Calculated properties

Within RPBE, NbRh3 (P6_3/mmc) (remark: not checked against measurements) is found to have a ballistic conductance per unit area across the (0001) plane of 0.791 ×10¹⁵ S/m², a ballistic conductance per unit area across the (10-10) plane of 0.728 ×10¹⁵ S/m², a ballistic conductance per unit area across the (11-20) plane of 0.724 ×10¹⁵ S/m², a ballistic conductance per unit area across the (10-11) plane of 0.846 ×10¹⁵ S/m² and a mean ballistic G/A, averaged over all planes of 0.800 ×10¹⁵ S/m².

Within DFT-r2SCAN, Ga4LuNi (Cmcm) (r2SCAN structure, axes a < c < b) is found to have a ballistic conductance per unit area across the (001) plane of 0.501 ×10¹⁵ S/m², a ballistic conductance per unit area across the (100) plane of 0.569 ×10¹⁵ S/m², a ballistic conductance per unit area across the (010) plane of 0.355 ×10¹⁵ S/m², a ballistic conductance per unit area across the (110) plane of 0.557 ×10¹⁵ S/m², a ballistic conductance per unit area across the (101) plane of 0.549 ×10¹⁵ S/m² and a ballistic conductance per unit area across the (011) plane of 0.476 ×10¹⁵ S/m².

B20Na3 (Cmmm) (r2SCAN structure, axes c < a < b) was studied in DFT-PBEsol, where its ballistic conductance per unit area across the (111) plane equals 0.230 ×10¹⁵ S/m².

Pd3Ti2 (Cmcm) (r2SCAN structure, axes c < b < a) was studied in DFT-PBEsol, where its ballistic conductance per unit area across the (001) plane equals 0.499 ×10¹⁵ S/m², its ballistic conductance per unit area across the (100) plane equals 0.392 ×10¹⁵ S/m², its ballistic conductance per unit area across the (010) plane equals 0.460 ×10¹⁵ S/m², its ballistic conductance per unit area across the (110) plane equals 0.457 ×10¹⁵ S/m², its ballistic conductance per unit area across the (101) plane equals 0.496 ×10¹⁵ S/m² and its ballistic conductance per unit area across the (011) plane equals 0.491 ×10¹⁵ S/m².

MgYZn (P-62m) (r2SCAN structure) was studied in r2SCAN + SOC, where its ballistic conductance per unit area across the (0001) plane equals 0.624 ×10¹⁵ S/m², its ballistic conductance per unit area across the (10-10) plane equals 0.314 ×10¹⁵ S/m², its ballistic conductance per unit area across the (11-20) plane equals 0.316 ×10¹⁵ S/m² and its ballistic conductance per unit area across the (10-11) plane equals 0.580 ×10¹⁵ S/m².

Within DFT-r2SCAN, AlLi2Pd (F-43m) (r2SCAN structure) is found to have a ballistic conductance per unit area across the (001) plane of 0.936 ×10¹⁵ S/m², a ballistic conductance per unit area across the (110) plane of 0.887 ×10¹⁵ S/m² and a ballistic conductance per unit area across the (111) plane of 0.906 ×10¹⁵ S/m².

AlGeLa (I4_1md) (r2SCAN structure) was studied in DFT-PBEsol, where its ballistic conductance per unit area across the (001) plane equals 0.0655 ×10¹⁵ S/m², its ballistic conductance per unit area across the (100) plane equals 0.0825 ×10¹⁵ S/m², its ballistic conductance per unit area across the (110) plane equals 0.0854 ×10¹⁵ S/m², its ballistic conductance per unit area across the (101) plane equals 0.0820 ×10¹⁵ S/m² and its ballistic conductance per unit area across the (111) plane equals 0.0853 ×10¹⁵ S/m².

beta1-NiZn (P4/mmm) was studied in r2SCAN (VASP) (remark: not checked against measurements), where its ballistic conductance per unit area across the (001) plane equals 1.05 ×10¹⁵ S/m², its ballistic conductance per unit area across the (100) plane equals 0.679 ×10¹⁵ S/m², its ballistic conductance per unit area across the (110) plane equals 0.587 ×10¹⁵ S/m², its ballistic conductance per unit area across the (101) plane equals 0.775 ×10¹⁵ S/m², its ballistic conductance per unit area across the (111) plane equals 0.727 ×10¹⁵ S/m² and its mean ballistic G/A, averaged over all planes equals 0.762 ×10¹⁵ S/m².

Within DFT-r2SCAN, Ag2K (P6_3/mmc) (r2SCAN structure) is found to have a ballistic conductance per unit area across the (0001) plane of 0.301 ×10¹⁵ S/m², a ballistic conductance per unit area across the (10-10) plane of 0.346 ×10¹⁵ S/m², a ballistic conductance per unit area across the (11-20) plane of 0.358 ×10¹⁵ S/m² and a ballistic conductance per unit area across the (10-11) plane of 0.384 ×10¹⁵ S/m².

Within DFT-HSE06, B2LuRh3 (P6/mmm) (remark: not checked against measurements) is found to have a ballistic conductance per unit area across the (0001) plane of 0.982 ×10¹⁵ S/m², a ballistic conductance per unit area across the (10-10) plane of 0.317 ×10¹⁵ S/m², a ballistic conductance per unit area across the (11-20) plane of 0.322 ×10¹⁵ S/m², a ballistic conductance per unit area across the (10-11) plane of 0.839 ×10¹⁵ S/m² and a mean ballistic G/A, averaged over all planes of 0.600 ×10¹⁵ S/m².

rutile TaO2 (P42/mnm) (r2SCAN structure) was studied in LAK (remark: the lattice has imaginary phonons at 295 K in one or more functionals), where its ballistic conductance per unit area across the (001) plane equals 0.869 ×10¹⁵ S/m², its ballistic conductance per unit area across the (100) plane equals 0.353 ×10¹⁵ S/m², its ballistic conductance per unit area across the (110) plane equals 0.353 ×10¹⁵ S/m², its ballistic conductance per unit area across the (101) plane equals 0.798 ×10¹⁵ S/m² and its ballistic conductance per unit area across the (111) plane equals 0.749 ×10¹⁵ S/m².

Within DFT-PBEsol, BaSn (Cmcm) (r2SCAN structure, axes c < a < b) is found to have a ballistic conductance per unit area across the (111) plane of 0.144 ×10¹⁵ S/m².